Simulation summary

Calculations on Y2ScGe2 (space group P4/mbm) with vdW-DF3-opt1 yield an electronic DOS in a window of about ±0.2 eV centered on the Fermi energy of 0.795 states/eV per atom.
With r²SCAN+D4, we obtain for the (100) surface plane of Mg<sub>2</sub>Au<sub>3</sub>Ag<sub>3</sub> (space group Immm) (9.6 Å thin film) a surface energy per unit area of 1.0 J/m^2.
Calculations on the (010) surface plane of Rb<sub>2</sub>Se<sub>5</sub> (space group C2/m) (12.7 Å thin film) with WC yield a surface energy per unit area of 0.3 J/m^2.
With r2SCAN, we obtain for Cr3WB4 (space group Pc) a ΔE<sub>f</sub> of -0.4 eV atom⁻¹.
Calculations on PtFe5 (space group P-1) with HSE12s (remark: doubtful: the cell isn't fully relaxed) yield a magnetization M of 2.8 Bohr magnetons per atom.
Calculations on neutral gold on the tin site (site 2 of 3) in AuCu<sub>5</sub>Sn<sub>3</sub>Bi<sub>3</sub> (space group P3m1) (vs. pure elements, 36 atoms/cell) with r²SCAN+SOC (remark: doubtful: it includes the strain energy of another functional's geometry) yield a defect formation enthalpy ΔH<sub>f</sub> of 0.4 eV.
Calculations on a neutral V vacancy in V2TaNbO8 (space group Immm) (36-atom cell, from the pure elements) with r²SCAN+D3(BJ) (remark: doubtful: the run may have ended in a false, metastable or unconverged electronic or spin state) yield a defect formation enthalpy ΔH<sub>f</sub> of 4.5 eV.
With HSE06, we obtain for a neutral Be vacancy in KBe4As3 (space group P4/mmm) (32-atom cell) a computed ε(lowest unoccupied) − ε(highest occupied) of 0.000 eV.
With r²SCAN+SOC, we obtain for a neutral magnesium vacancy in Mg<sub>3</sub>Ir<sub>2</sub>PtIn<sub>3</sub> (space group P-62m) (vs. pure elements, 27 atoms/cell) (remark: doubtful: it includes the strain energy of another functional's geometry) a defect formation enthalpy ΔH<sub>f</sub> of 1.6 eV.
Calculations on the (110) surface plane of CoNiSi (space group Pnma) (5.9 Å thin film) with r2SCAN yield a magnetization M of 0.5 Bohr magnetons per atom.
Calculations on Cr substituting for Ti in C15 TiCo2 (space group Fd-3m) (1 in 8) with SevenNet-0 (machine-learned potential) yield a substitution energy of 1.2 eV.
Calculations on the (100) surface plane of TaV<sub>2</sub>Co<sub>5</sub> (space group I4/mmm) (9.0 Å thin film) with HSE06 yield an electronic DOS in a window of about ±0.2 eV centered on the Fermi energy of 0.630 states/eV per atom.
Calculations on iron-site tin (site 2 of 2) in angelellite (Fe<sub>4</sub>As<sub>2</sub>O<sub>11</sub>) (site fraction 1/8) with PBEsol (remark: not the ground state) yield an electronic DOS in a window of about ±0.4 eV centered on the Fermi energy of 0.429 states/eV per atom, a spin polarization around the Fermi energy of -75.64 %, a total spin moment m<sub>s</sub> of the cell of 30 μ_B and a highest spin moment of any atom of 3.765 μ_B.
Calculations on the (110) surface plane of Mn<sub>3</sub>Ni<sub>2</sub> (space group P4/mmm) (7.8 Å thin film) with HSEsol yield a magnetization M of 2.9 Bohr magnetons per atom.
With HISS, we obtain for the (010) surface plane of Y<sub>2</sub>ScN<sub>3</sub> (space group Immm) (7.1 Å thin film) a computed band-gap energy of 1.8 eV.
Calculations on a neutral native potassium interstitial in KICl<sub>2</sub> (space group C2/c) (vs. pure elements, 32 atoms/cell) with PBEsol yield a defect formation enthalpy ΔH<sub>f</sub> of -1.7 eV.
With HSE06, we obtain for a neutral Ga-on-Y antisite (next to 3 Ga and 4 Pt) in Y4PtGa3 (space group P1) (32-atom cell) an electronic DOS in a window of about ±0.4 eV centered on the Fermi energy of 0.534 states/eV per atom.
With PBEsol, we obtain for the neutral hydrogen interstitial in Cs<sub>5</sub>Nb<sub>2</sub>S<sub>4</sub>Br<sub>9</sub> (space group Immm) (40-site supercell) a total spin moment m<sub>s</sub> of the cell of 1 μ_B and a highest spin moment of any atom of 0.274 μ_B.
With BEEF-vdW, we obtain for the (110) surface plane of InGaBi<sub>2</sub> (space group I-42d) (6.9 Å thin film) (remark: doubtful: the gap is so narrow that the bands may be crossed or inverted) a computed band-gap energy of 0.0 eV.
With optB88-vdW, we obtain for a nanosheet of W<sub>3</sub>Mo<sub>2</sub>S<sub>7</sub>Se<sub>3</sub> (space group Cm) (1 ML) a cleavage energy of 0.5 J/m^2.
Calculations on the (110) surface plane of Cd<sub>2</sub>OTe (space group I-42d) (4.1 Å thin film) with TM (remark: doubtful: it includes the strain energy of another functional's geometry) yield a surface energy per unit area of 0.4 J/m^2.
With optB88-vdW, we obtain for Sn substituting for Sb (next to 2 Al, 1 Ga and 1 In) in InGaAlSb3 (space group Pm) (1 in 12) a computed ε(lowest unoccupied) − ε(highest occupied) of 0.000 eV.
Calculations on PdNi2Sn4 (space group C2/m) with r²SCAN+rVV10 yield an electronic DOS in a window of about ±0.2 eV centered on the Fermi energy of 0.355 states/eV per atom.
Calculations on CaHgBr<sub>2</sub> (space group R-3m) with MVS yield a computed direct gap E<sub>g</sub>,dir of 3.261 eV.
With r2SCAN, we obtain for Cu4Cd2TiSnSe4Te4 (space group Amm2) (remark: doubtful) a hole conductivity effective mass (directional harmonic mean) of 0.373 m₀.
With PBEsol, we obtain for CsRbPdS<sub>2</sub> (space group Imm2) (remark: without LO-TO splitting) a highest optical phonon frequency at Γ of 317 cm^-1.
Calculations on ZrFeRhGa (space group F-43m) with MACE-MPA-0 (machine-learned potential) yield a lowest q = 0 optical phonon frequency ν<sub>opt</sub> (minus sign if imaginary) of 156.4 cm^-1.
Calculations on the (10-10) surface plane of Mn<sub>5</sub>Si (space group P-62m) (3.7 Å thin film) with r2SCAN (remark: doubtful: the cell isn't fully relaxed) yield a surface energy per unit area of 1.0 J/m^2.
Calculations on a nanosheet of SiSb<sub>2</sub>Te<sub>4</sub> (space group R-3m) (1 ML) with r²SCAN+rVV10 yield a ΔE<sub>f</sub> of 0.0 eV atom⁻¹.
With r2SCAN, we obtain for titanium-site tungsten in Mg<sub>2</sub>TiPd<sub>9</sub> (space group P4/mmm) (site fraction 1/4) an electronic DOS in a window of about ±0.4 eV centered on the Fermi energy of 0.754 states/eV per atom.
Calculations on MnFe<sub>4</sub>PtNi<sub>2</sub> (space group Cm) with PBEsol yield a bulk elastic modulus of 184 GPa.
With HSE06, we obtain for Fe substituting for Ir (site 2 of 2) in TiCrIr6 (space group P-6m2) (1 in 18) an electronic DOS in a window of about ±0.4 eV centered on the Fermi energy of 0.537 states/eV per atom, a spin polarization around the Fermi energy of 15.04 %, a total spin moment m<sub>s</sub> of the cell of 8.847 μ_B and a highest spin moment of any atom of 3.562 μ_B.